Calculated properties

We ran DFT (r2SCAN) on Ge1 Sn2 (space group P3m1, No. 156) (uniaxially strained by +4.5% along [0001], zero transverse strain) and found that its near-Fermi-level density of states (DOS, window half-width ≈ 0.4 eV) is 0.141 states/eV per atom, its strain energy is 18.25 meV atom⁻¹ and its axial stress under uniaxial loading (tensile positive) is 3.911 GPa.

When Cu1 Hf1 Nb1 Ta1 (space group F4̄3m, No. 216) (using the HfTaNbIr cell parameters) is calculated with DFT (r2SCAN), the total EPC strength λ is 0.493 and the average distance an electron travels between collisions at 300 K is 3.831 nm.

When In1 Nb2 S8 Sc1 (space group P2, No. 3) is calculated with r2SCAN+D3(BJ)-ATM (remark: doubtful), the one-third of the trace of the high-frequency dielectric tensor is 13.59 and the long-wavelength index of refraction (isotropic average) is 3.686.

When Br4 Fr1 K3 (space group Cmmm, No. 65) is calculated with DFT-PBEsol, the G_VRH is 6.99 GPa, the isotropic Young's modulus in the Voigt–Reuss–Hill (VRH) scheme is 18.02 GPa, the Poisson's ratio (Hill) is 0.289, the vL (polycrystal) is 2.587 km/s and the vt (polycrystal) is 1.410 km/s.

We ran vdW-DF-cx on In1 V2 (space group I4/mmm, No. 139) (+3% uniaxial strain parallel to [001]) and found that its near-Fermi-level density of states (DOS, window half-width ≈ 0.2 eV) is 0.707 states/eV per atom, its ⟨vF⟩ is 3.535 10⁵ m/s, its strain energy is 7.043 meV atom⁻¹ and its axial stress under uniaxial loading (tensile positive) is 4.699 GPa.

We ran PBEsol+D3(BJ) on Mg3 S2 Se1 Te2 Zn2 (space group Cm, No. 8) and found that its volume is 25.0 Å³ per atom.

When Al2 Cr1 Fe2 Re3 (space group Fmmm, No. 69) is calculated with SevenNet-0 (machine-learned potential) (remark: doubtful: it relaxed to a cell whose proportions differ from the given one's by over 8%), the incompressibility is 201 GPa.

We ran PET-OMat-S (machine-learned potential) on HfTiZrSn (space group P4mm) (remark: without LO-TO splitting) and found that its ω_max(Γ) is 203 cm^-1.

When NiSiO3 (space group R-3) (-2.25% uniaxial strain along [0001]) is calculated with DFT-PBEsol, the largest local magnetic moment (spin contribution) is 1.570 μ_B, the strain energy is 4.223 meV atom⁻¹ and the axial stress under uniaxial loading (tensile positive) is -6.894 GPa.

When ordered InSb₀.₂₅P₀.₇₅ (space group Cm, No. 8) is calculated with WC (remark: doubtful: it includes the strain energy of another functional's geometry), the formation enthalpy is -0.14 eV per atom.

When MgCd2ZnSe4 (space group Pmm2) is calculated with DFT-PBEsol, the incompressibility is 53 GPa.

When Dy1 Ir1 Si3 (space group I4mm, No. 107) (uniaxially strained by +2% along [100], zero transverse strain) is calculated with MVS (remark: doubtful: the cells may be in different spin or electronic states, so their differences needn't come from the stated change), the total magnetic moment per atom is 0.95 μB/atom.

When Cl3 Cu1 (space group C2/m, No. 12) (-2.4% uniaxial strain parallel to [001]) is calculated with rVV10, the volume is 21.6 Å³ per atom.

We ran PET-MAD-S 1.6 (machine-learned potential) on Mg3Hf3NiPd5 (space group Cmm2) (at 8 GPa) and found that its min. optical phonon freq. at Γ (imag. as negative) is 41.07 cm^-1.

When Ge3 Hf4 Nb2 Si1 Ta2 (space group C2, No. 5) is calculated with DFT (r2SCAN), the formation enthalpy is -0.68 eV per atom.

When TiFe2Co2Au (space group Imm2) (-1% biaxial strain in the (001) plane) is calculated with DFT (LDA) (remark: doubtful), the near-Fermi-level density of states (DOS, window half-width ≈ 0.2 eV) is 0.864 states/eV per atom, the degree of spin polarisation around EF is -40.57 % and the largest local magnetic moment (spin contribution) is 2.149 μ_B.